When β-Si3N4(0001) with 2.7 HF/nm² adsorbed on a surface initially bearing 6.0 F/nm² and 6.0 NH/nm² (simulation cell with a 1.50 nm² cross-section parallel to the surface) is calculated with RPBE//r2SCAN+rVV10 (remark: a rebuilt layer, which a real surface needn't reach), the shift of the vacuum level from the unmodified surface (against the potential deep in the slab) is -0.03 eV. We ran RPBE//r2SCAN+rVV10 on Si0.5Ge0.5(100)-(2×1) with one H per dimer atom, after adsorption of 2.4 HCl per nm² (simulation cell with a 1.23 nm² cross-section parallel to the surface) (remark: a rebuilt layer, which a real surface needn't reach; one random arrangement of the alloy; r2SCAN+rVV10 missed its lab check on level shifts) and found that its shift of the vacuum level from the unmodified surface (against the potential deep in the slab) is 0.31 eV. When initially bare wurtzite ZnO(10-10), after adsorbing 0.7 HCl per nm² (1.34 nm² cell) is calculated with rev-vdW-DF2//r2SCAN+rVV10, the shift of the vacuum level from the unmodified surface (against the potential deep in the slab) is 0.09 eV. When α-cristobalite SiO2(101) (initially 4.9 F/nm²) after 2.5 (O → 2 F) exchanges per nm² (simulation cell with a 1.63 nm² cross-section parallel to the surface) is calculated with RPBE//r2SCAN+rVV10, the shift of the vacuum level from the unmodified surface (against the potential deep in the slab) is 0.08 eV. We ran HSE06//r2SCAN+rVV10 on mixed Cl/F-terminated Si(100)-(2×1), made from the one-Cl-per-dimer-atom surface by replacing 1.7 Cl per nm² with F (simulation cell with a 1.18 nm² cross-section parallel to the surface) (remark: r2SCAN+rVV10 missed its lab check on level shifts) and found that its shift of the vacuum level from the unmodified surface (against the potential deep in the slab) is 0.12 eV. When the hydroxylated anatase TiO2(001) surface bearing 4.7 terminal OH/nm², after 4.7 OH/nm² were substituted by Cl (simulation cell with a 1.28 nm² cross-section parallel to the surface) is calculated with r2SCAN+rVV10, the shift of the vacuum level from the unmodified surface (against the potential deep in the slab) is 0.77 eV. We ran r2SCAN+rVV10 on AlN(0001) (initially 0.75 ML NH2 + 0.25 ML NH3 filling the Al top sites) with 9.0 Cl atoms per nm² in place of NH2 (simulation cell with a 1.00 nm² cross-section parallel to the surface) (remark: the polar slab has an unscreened field) and found that its shift of the vacuum level from the unmodified surface (against the potential deep in the slab) is 2.19 eV. When OH-covered m-HfO2(-111) with 2.3 nm⁻² on-top and 2.3 nm⁻² bridge-bonded OH, after one-for-one Cl-for-OH exchange of 0.8 OH nm⁻² (simulation cell with a 1.31 nm² cross-section parallel to the surface) is calculated with rev-vdW-DF2//r2SCAN+rVV10, the shift of the vacuum level from the unmodified surface (against the potential deep in the slab) is -0.19 eV. We ran r2SCAN+rVV10 on reconstructed hydroxylated hexagonal La2O3(0001) with OH groups after adsorption of 5.0 HCl/nm² (simulation cell with a 1.20 nm² cross-section parallel to the surface) (remark: a rebuilt layer, which a real surface needn't reach) and found that its shift of the vacuum level from the unmodified surface (against the potential deep in the slab) is 3.08 eV. We ran HSE06//r2SCAN+rVV10 on initially bare bixbyite Y2O3(111), after replacing 6.2 O per nm² by 2 Cl each (1.94 nm² cell) (remark: a rebuilt layer, which a real surface needn't reach) and found that its shift of the vacuum level from the unmodified surface (against the potential deep in the slab) is 2.46 eV. When initially bare α-Al2O3(0001), after adsorbing 10.2 HCl per nm² (1.37 nm² cell) is calculated with r2SCAN+rVV10 (remark: a rebuilt layer, which a real surface needn't reach), the shift of the vacuum level from the unmodified surface (against the potential deep in the slab) is 2.02 eV. We ran r2SCAN+rVV10 on H-adsorbed InP(110) (θ = 1.4 H/nm², initially adsorbate-free surface) (simulation cell with a 1.47 nm² cross-section parallel to the surface) (remark: this method missed its lab check on level shifts) and found that its shift of the vacuum level from the unmodified surface (against the potential deep in the slab) is -0.26 eV. We ran r2SCAN+rVV10 on fluorinated monoclinic ZrO2(001) carrying 7.5 μ-F per nm², after 0.9 HF per nm² have adsorbed (simulation cell with a 1.07 nm² cross-section parallel to the surface) and found that its shift of the vacuum level from the unmodified surface (against the potential deep in the slab) is 0.05 eV. When the rearranged bare (010) surface of β-Ga2O3 after fluorine replaces 10.2 oxygen atoms per square nanometer in a ratio of 2 F to one O (simulation cell with a 1.37 nm² cross-section parallel to the surface) is calculated with HSE06//r2SCAN+rVV10 (remark: a rebuilt layer, which a real surface needn't reach), the shift of the vacuum level from the unmodified surface (against the potential deep in the slab) is 0.89 eV. When OH-terminated 4H-SiC(0001) (one OH per surface Si) with 1.0 OH/nm² replaced by F (simulation cell with a 0.98 nm² cross-section parallel to the surface) is calculated with RPBE//r2SCAN+rVV10 (remark: on the hexagonally stacked one of this polytype's two terraces; r2SCAN+rVV10 missed its lab check on level shifts; the starting surface has a lower form), the shift of the vacuum level from the unmodified surface (against the potential deep in the slab) is 0.11 eV. We ran RPBE//r2SCAN+rVV10 on initially bare Ge(100), with buckled dimers (p(2×2)), after adsorbing 7.8 Br per nm² (1.28 nm² cell) (remark: a rebuilt layer, which a real surface needn't reach; r2SCAN+rVV10 missed its lab check on level shifts) and found that its shift of the vacuum level from the unmodified surface (against the potential deep in the slab) is 1.12 eV.